DFT results

Within hybrid DFT (HSE06), N_i in wurtzite gallium(III) nitride [P63mc, No. 186] (charge +1, spin 1, about Cs symmetry, nucleus: Ga with 4 N at 1.90 to 1.96 Å, 1.96 Å from the atom with the most spin, mean of 3 alike) (remark: the isotropic part lacks core polarization) is found to have an isotropic ⁶⁹Ga hyperfine coupling a of 46.5 MHz and an axial ⁶⁹Ga hyperfine coupling b (A∥ = a + 2b) of 10.7 MHz. Within r2SCAN ΔSCF on r2SCAN+rVV10 geometries, a Cl atom (bonded to Al, and to Si of the surface) of intact adsorbed AlMe2Cl on bare (0001)-oriented β-Si3N4 surface (areal coverage of 0.67 per square nanometer) (remark: its lab check passed, but had no case like this; the surface is metastable, as it has a lower form; at best metastable, as a reacted form is lower) is found to have a core-level Cl 2p3/2 binding energy (from the vacuum level of the adsorbate-free surface, calibrated to one measured line) of 206.47 eV. Within PBEsol on rescaled r2SCAN geometries, a free-standing 2.16 nm diameter [100] nanowire of Al3Sc [Pm-3m] (88 atoms per repeat, as Al66Sc22, 300 K, current along the wire) (remark: not checked against measurements; the k-mesh may miscount a channel) is found to have a ballistic conductance of 17.3 G₀, a ballistic conductance per cross-sectional area of 0.367 ×10¹⁵ S/m², a ratio to the bulk's ballistic conductance per area of 0.629 and a ratio to the bulk's conductivity (at the same constant relaxation time) of 0.350. Within r2SCAN+rVV10, the reaction Ru(tmm)(CO)3 → Ru(tmm)(CO)2* + CO (Ru(tmm)(CO)3 = tricarbonyl(trimethylenemethane)ruthenium) on dehydrated a-SiO2 (1.4 free OH nm⁻², strained and exposed Si) (1.45 nm² periodic slab model) (remark: one patch of a glass that a learned potential made; the slab has a lower form) is found to have a length of the new Ru-O bond in the product of 2.28 Å. Within RPBE on rescaled r2SCAN geometries, an isolated 0.62 nm thick (111) slab of nickel disilicide [Fm-3m, No. 225] (6-atomic-layer slab, Si-terminated on both sides, unrelaxed spacing of 0.78 Å to the subsurface Ni layer, ordered F adlayer of 8 atoms/nm² on the top surface) (remark: not checked against measurements) is found to have an adsorption energy per F atom (against ½ F2, negative if bound, without zero-point energy) of -3.79 eV. Within rev-vdW-DF2, Al in place of one Cu atom 1.0 Å below the Al-terminated θ-CuAl2(001) surface (remark: run without spin, though it may be magnetic) is found to have a height of Al above the clean surface's top atoms of -0.64 Å, a displacement of Al from the lattice site of 0.34 Å, a distance from Al to the nearest Al of 2.63 Å, a distance from Al to the nearest Cu of 2.63 Å, a Bader charge of Al of 0.01 e and a largest displacement of a host atom of 0.28 Å. an AbA BcB-stacked WS2 bilayer at 0° twist (under a normal load of 4 GPa, stacking sequence read from the bottom, uppercase = anion) was studied in HSE06 on r2SCAN+rVV10 geometries (remark: not checked against measurements), where its theoretical band gap equals 1.58 eV. the reaction H2O* + O* → 2 OH* on Ru(0001) precovered with 11.8 O per nm² (periodic surface cell of 1.02 square nanometres) was studied in harmonic transition-state theory on r2SCAN+rVV10//rev-vdW-DF2 (remark: the same calculation in rev-vdW-DF2 missed its lab check on clean surfaces' barriers; the layer rearranges into a higher form than its reference, and a lower one may exist), where its log10 of the forward rate constant in s⁻¹ (200 °C, per site at unit coverages) equals 6.1, its log10 of the forward rate constant in s⁻¹ (300 °C, per site at unit coverages) equals 7.2 and its log10 of the forward rate constant in s⁻¹ (400 °C, per site at unit coverages) equals 8.0. Within DFT (PBEsol), the band of the antisymmetric C-H stretch of CH3 bonded to N (6 modes per cell) at the reacting site after the step Si-H* + Hf(NEtMe)4 → Si-Hf(NEtMe)3* + HNEtMe on hydrogen-terminated silicon (111) with one hydrogen atom on every surface atom (slab model with a cell area of 1.2 nm²) (remark: the product may have lower forms) is found to have a harmonic wavenumber (intensity-weighted mean) of 2929 cm-1. P_B in zinc-blende boron nitride (electrically neutral, 1x10^20 defects/cc) was studied in HSE06 (partly with r2SCAN force constants) + T-matrix and Boltzmann transport (remark: the same calculation in r2SCAN missed its lab check; from a small supercell, whose images affect the defect strongly), where its reduction of the lattice thermal conductivity at 300 K equals 55 % and its added thermal resistivity at 300 K equals 1.4 m K/kW. An O atom (bonded to 1 In, 1 Ga and 1 Zn; 2.38 Å from the defect) at an O vacancy (charge +2; the missing O was bonded to 1 In and 2 Zn; nearest metals In at 2.2 Å, Zn at 2.4 Å, Zn at 2.5 Å, Ga at 2.7 Å and Ga at 2.8 Å) in InGaZnO4 (amorphous) was studied in LAK on r2SCAN geometries (remark: such values missed their lab check; a learned potential made the glass), where its quadrupole coupling C_Q of ¹⁷O equals 5.32 MHz. One Ar atom in OSG (SiCOH) with a Si-CH2-Si to Si-O-Si ratio of 1:3 (Si32C16O48H32 cell) (at the minimum-energy site of one simulation cell, centre 3.32 Å from the closest atom of the guest-free glass, closest contact Ar···H = 3.33 Å) was studied in PBE0-D3(BJ) on r2SCAN+rVV10 geometries (remark: not checked against measurements; the glass is a bond-switching model), where its solution energy (from the free gas, negative if bound) equals -0.23 eV. An O atom (neighbours Ga at 1.90 Å (which has 3 O), Ga at 1.93 Å (5 O), In at 2.32 Å (3 O), In at 2.33 Å (5 O); 2.24 Å from the defect) at an O vacancy holding one H (charge -1; as H on metal; the missing O was bonded to 2 In and 1 Ga; nearest metals Ga at 1.8 Å, In at 2.2 Å, In at 2.2 Å, Ga at 3.4 Å and In at 3.5 Å) in amorphous In-Ga-Zn oxide (In:Ga:Zn = 2:3:1) was studied in DFT (r2SCAN) (remark: such values missed their lab check; a learned potential made the glass; it may ionize in a larger cell; metals trap two of the electrons, and in HSE06 such forms are almost never as stable as charge +1; includes a lasting rearrangement of the glass), where its quadrupole coupling C_Q of ¹⁷O equals 2.92 MHz and its field-gradient asymmetry η equals 0.11. Within RPBE on rescaled r2SCAN geometries, an isolated 0.91 nm thick (110) slab of tungsten disilicide [I4/mmm, No. 139] (4-atomic-layer-thick film) (remark: not checked against measurements) is found to have an excess energy over the bulk crystal (0 K) of 0.396 eV/atom and an excess energy per nominal surface area (0 K) of 2.11 J/m². A Ga atom (bonded to 4 O; 3.75 Å from the defect) at an O vacancy holding one H (charge +1; as H on metal; the missing O was bonded to 2 In and 1 Ga; nearest metals Ga at 1.7 Å, In at 2.2 Å, In at 2.3 Å, Zn at 2.7 Å and Zn at 3.5 Å) in amorphous InGaZnO_x (In/Ga/Zn molar ratio 4/2/3) was studied in LAK on r2SCAN geometries (remark: such values missed their lab check; a learned potential made the glass), where its quadrupole coupling C_Q of ⁷¹Ga equals 16.1 MHz. The reaction Al* + F* + SiI4(g) → AlI* + SiFI3(g) at a top Al atom (originally bonded to 2 O and 2 F) on non-crystalline Al2O3 with 7.2 F atoms per square nanometre (in-plane supercell area: 1.11 nm2) was studied in rev-vdW-DF2//r2SCAN+rVV10 (remark: not checked against measurements; one patch of a glass that a learned potential made; the surface is metastable, as it has a lower form), where its reaction energy of the ligand's uptake equals -0.12 eV. Within PBEsol + Boltzmann transport with a constant relaxation time, HfIr3B4 [P63/m, No. 176] (cell and coordinates from the r²SCAN meta-GGA) (remark: the same calculation in r2SCAN missed its lab check on Hall coefficients for a constant mean free path; so anisotropic that a polycrystal's value can lie far from the mean) is found to have an ordinary weak-field Hall coefficient at 295 K (negative if electron-like) (field along a) of -4.84 ×10⁻¹⁰ m³/C, an ordinary weak-field Hall coefficient at 295 K (negative if electron-like) (field along c) of 2.39 ×10⁻¹⁰ m³/C and an ordinary weak-field Hall coefficient at 295 K (negative if electron-like) (averaged over directions) of -2.43 ×10⁻¹⁰ m³/C. Within hybrid DFT (HSE06), H_i–v_O in monoclinic zirconium oxide [P21/c, No. 14] (charge -2, spin 1/2, on the O site with 4 Zr at a mean 2.21 Å, about C1 symmetry, nucleus: O with 4 Zr at 2.10 to 2.31 Å and 1 H at 2.27 Å, 4.05 Å from the atom with the most spin) (remark: the sign means little, as η is near 1) is found to have a quadrupole coupling eQVzz/h of ¹⁷O of -0.79 MHz and a field-gradient asymmetry η of 0.91. Within rev-vdW-DF2, the reaction SiCl3* → SiCl2* + Cl* on Si-terminated CoSi2(111) (remark: this method missed its lab check) is found to have an activation barrier from the adsorbed reactant of 0.36 eV. Within ωB97M-V//ωB97X-D3(BJ), the gas-phase dissociation B(allyl)Me2⁺ → BMe2⁺ + allyl (remark: not checked against measurements) is found to have a dissociation energy at 0 K of 1.05 eV. Within DD-PBE0, the self-trapped-hole peroxide state (q = +2) in a-In-Ga-Zn-O with In:Ga:Zn = 3:2:1 (on atoms within a few Å of an O site at the top of the valence band, originally bonded to Zn at 1.90 Å, Ga at 1.90 Å, Zn at 1.97 Å, In at 2.18 Å) (remark: a learned potential made the glass; not checked against measurements, and a related check on crystals missed; a single hole may be bound too weakly; one site in one model; includes a lasting rearrangement of the glass) is found to have an effective correlation energy U of -0.32 eV. Within TASK, amorphous In-Ga-Zn oxide (In:Ga:Zn = 2:1:1) (remark: a learned potential made the glass; not checked against measurements) is found to have a mean electron effective mass of 0.277 m_e. a free-standing (101) slab of tetragonal (P42/nmc) HfO2 with 5 cation layers (indexed with a = 3.6 Å, b = 3.6 Å, c = 5.2 Å, 1 × (O → 2 Cl) per 45 Å² surface cell on each side) was studied in r2SCAN on r2SCAN+rVV10 geometries (remark: not checked against measurements), where its surface energy (mean of both faces, relative to the crystal and free HCl and H2O at 0 K) equals 0.57 J/m², its energy relative to the bulk monoclinic (P21/c) phase and free HCl and H2O at 0 K equals 305.7 meV per cation, its energy of the crystal that it was cut from relative to the bulk monoclinic (P21/c) phase equals 147.5 meV per cation, its energy change from the bare film (per O replaced by 2 Cl, taking up HCl and giving off H2O, negative if favorable) equals -2.089 eV and its magnitude of the difference between its faces' vacuum levels equals 0.00 eV. The reaction BH2* → BH* + H* (decomposition of an adsorbed fragment; the group's H moves to a surface Si atom that is three or more bonds from its site, and its B atom bonds to a surface Si atom that is two bonds from its site) at the two atoms of one dimer (Si-BH2 and Si-H) on otherwise clean Si(001)-2×1 with one P atom in the nearest like top site not bonded to the site (2.36 nm² simulation cell) was studied in r2SCAN+rVV10 (remark: a bare dimer is flat rather than buckled in some state; its electronic state is in doubt; the surface rearranged as it relaxed), where its H-Si distance at the transition state (a bond that the reaction forms) equals 1.67 Å, its B-Si distance at the transition state (a bond that the reaction forms) equals 3.68 Å, its B-H distance at the transition state (a bond that the reaction breaks) equals 1.88 Å and its lower bound on the transition state's imaginary frequency equals 1036 cm-1. rs-AlN with 16.7 cation% Ca and 16.7 cation% Si (no applied stress, one SQS realization with cell contents Al32Ca8Si8N48) was studied in DFT (r2SCAN) (remark: the same calculation in HSE06 missed its lab check), where its theoretical band gap (counting any defect levels) equals 3.22 eV. the gas-phase ion-pair formation e⁻ + AlMe2(StBu) → AlMe(StBu)⁺ + CH3⁻ + e⁻ was studied in r2SCAN-D4//ωB97X-D3(BJ) (remark: not checked against measurements), where its thermochemical threshold energy at 0 K equals 9.39 eV. Ta_Ga in α-gallia [R-3c, No. 167] (q = +2) was studied in DFT (PBEsol), where its distance from Ta to O (the 3 nearest O) equals 1.92 Å, its stretching force constant between Ta and O (the 3 nearest O) equals 15.6 eV/Å², its distance from Ta to O (the 4th to 6th nearest O) equals 2.07 Å and its stretching force constant between Ta and O (the 4th to 6th nearest O) equals 5.3 eV/Å². Within rev-vdW-DF2//r2SCAN+rVV10, the ligand transfer O* + Hacac → O-H* + acac*, which hands acac to a top Ti atom (originally bonded to 5 O) on clean rutile TiO2(110) surface (in-plane supercell area: 1.15 nm2) (remark: not checked against measurements; sensitive to the slab's thickness) is found to have an adsorption energy before reaction (negative if bound) of -1.38 eV and a reaction energy (from the separated reactants to the product) of -1.87 eV. gaseous B(OH)2⁻ (singlet, anion of: dihydroxoboron) was studied in ωB97X-D3(BJ), where its zero-point energy equals 0.841 eV, its lowest harmonic wavenumber equals 475 cm-1 and its highest harmonic wavenumber equals 3942 cm-1. wurtzite-structure GaN with 8.33% of its cation sites occupied by Sc (film orientation (0001), -3% biaxial strain, Ga44Sc4N48 simulation cell, one quasi-random structure) was studied in DFT (r2SCAN) (remark: the same calculation in HSE06 missed its lab check), where its theoretical band gap (counting any defect levels) equals 2.65 eV. Within r2SCAN with half a core hole, an O atom (neighbours Ga at 1.79 Å (which has 4 O), Zn at 1.90 Å (4 O), In at 2.06 Å (6 O)) in amorphous InGaZnO_x (In/Ga/Zn molar ratio 4/1/1) (pristine structure from quench run 1, 1 eV line broadening, absolute energy scale set by the measured peak of ZnO) (remark: not checked against measurements; a learned potential made the glass) is found to have a peak cross-section of the O K-edge absorption (1st of 3 peaks) of 1.04 Mb, a peak cross-section of the O K-edge absorption (2nd of 3 peaks) of 1.05 Mb and a peak cross-section of the O K-edge absorption (3rd of 3 peaks) of 0.48 Mb. the gas-phase dissociative ionization e⁻ + TiCp(NH2)3 → TiCp(NH2)2 + NH2⁺ + 2 e⁻ was studied in B2GP-PLYP-D3(BJ)//ωB97X-D3(BJ) (remark: not checked against measurements), where its thermochemical threshold energy at 0 K equals 14.40 eV.